1. hexagonal GaTe [P63/mmc], Cu substituting for Te, 1 in 16: DFT-LDA (remark: doubtful: it includes the strain energy of another functional's geometry) substitutional energy 2.69 eV
2. NaScP2S6 [Fdd2], Bi substituting for S (site 2 of 3), 1 in 24: PET-OMat-S (machine-learned potential) substitutional energy 2.61 eV
3. Y3Ag3SnSe8 [R-3m], point defect Cd_Ag, 1 out of 6: GGA-PBEsol substitutional energy -0.91 eV
4. Sc3Cu3SiGe2 [P31m], point defect Pt_Cu, 1 out of 9: r2SCAN meta-GGA substitutional energy -1.33 eV
5. CsB3H3 [Fm-3m], point defect C_B, 1 out of 24: MACE-MPA-0 (machine-learned potential) substitutional energy 0.70 eV
6. PtPd9Au2 [P4/mmm], In substituting for Pd (site 2 of 4), 1 in 18: PET-OMAD-S (machine-learned potential) substitutional energy -1.63 eV
7. In5P2As3 [F222], point defect Sn_As (site 2 of 2), 1 out of 9: MACE-MPA-0 (machine-learned potential) substitutional energy 0.86 eV
8. Ba11Sr3 [C2/m], point defect La_Sr (12-fold site), 1 out of 6: HSE06 hybrid DFT substitutional energy 0.64 eV
9. B5N4P [Imm2], point defect Si_N (site 2 of 2), 1 out of 20: MACE-MPA-0 (machine-learned potential) substitutional energy 5.85 eV
10. MnTiVSe4 [P1], point defect Ru_Ti, 1 out of 4: r2SCAN+rVV10 (remark: doubtful: it includes the strain energy of another functional's geometry) substitutional energy 2.84 eV
11. Cs2PdSb2 [C2/c], point defect Cu_Pd, 1 out of 6: PET-OMAD-S (machine-learned potential) substitutional energy 0.90 eV
12. SrAl2Te4 [P4/nbm], Mg substituting for Al (site 2 of 2), 1 in 8: WC (remark: doubtful: it includes the strain energy of another functional's geometry) substitutional energy 0.25 eV
13. HfZr2TaSe8 [C2/m], point defect Cl_Se (site 4 of 4), 1 out of 16: MACE-MPA-0 (machine-learned potential) (remark: doubtful: it includes the strain energy of another functional's geometry) substitutional energy -0.93 eV
14. K2ScBiTe4 [P2/m], point defect Sn_Bi, 1 out of 4: r2SCAN meta-GGA substitutional energy 0.45 eV
15. Zr3Fe [P4/mmm], Co substituting for Fe, 1 in 8: MACE-MPA-0 (machine-learned potential) substitutional energy -0.28 eV
16. CdHg2Zn2S5 [R3m], In substituting for Cd, 1 in 4: PET-OMAD-S (machine-learned potential) substitutional energy 0.11 eV